Within r2SCAN, LaAcN2 in #166 is found to have a first-neighbor distance r(La–N) of 2.68 Å and a first-neighbor distance r(Ac–N) of 2.74 Å.
Within r2SCAN+rVV10, Li2HfCl6 (lithium hafnium chloride) in #163 is found to have a first-neighbor distance r(Hf–Cl) of 2.45 Å and a first-neighbor distance r(Li–Cl) of 2.54 Å.
Within r2SCAN, Pd2CuZn3 in P-3m1 is found to have a first-neighbor distance r(Cu–Zn) of 2.57 Å and a first-neighbor distance r(Pd–Zn) of 2.57 Å.
Ba2BiTe in #63 was studied in r2SCAN+rVV10, where its first-neighbor distance r(Ba–Te) equals 3.44 Å and its shortest Bi–Bi distance equals 3.54 Å.
Ca2Pt3AlGe4 in #115 was studied in r2SCAN, where its first-neighbor distance r(Pt–Ge) equals 2.47 Å, its first-neighbor distance r(Al–Ge) equals 2.59 Å and its first-neighbor distance r(Ca–Ge) equals 3.17 Å.
IrSn3S in #15 was studied in r2SCAN, where its first-neighbor distance r(Ir–Sn) equals 2.54 Å and its first-neighbor distance r(Sn–S) equals 2.73 Å.
Within r2SCAN, Fe2Pt8Zn in #12 is found to have a first-neighbor distance r(Fe–Pt) of 2.63 Å and a first-neighbor distance r(Pt–Zn) of 2.68 Å.
Within r2SCAN, ZrSbSe in #71 is found to have a first-neighbor distance r(Zr–Se) of 2.73 Å and a shortest Sb–Sb distance of 2.75 Å.
ZrOF2 (zirconyl fluoride) in #52 was studied in r2SCAN, where its first-neighbor distance r(Zr–O) equals 1.94 Å and its first-neighbor distance r(Zr–F) equals 2.08 Å.
Ti2Mo in #62 was studied in r2SCAN, where its first-neighbor distance r(Ti–Mo) equals 2.71 Å.
Within r2SCAN, LaSc3Cu8 in #156 is found to have a shortest Cu–Cu distance of 2.46 Å, a first-neighbor distance r(Sc–Cu) of 2.75 Å and a first-neighbor distance r(La–Cu) of 2.99 Å.
Within r2SCAN, Ba3(SeO3)2Br2 in #15 is found to have a first-neighbor distance r(Se–O) of 1.68 Å, a first-neighbor distance r(Ba–O) of 2.66 Å and a first-neighbor distance r(Ba–Br) of 3.30 Å.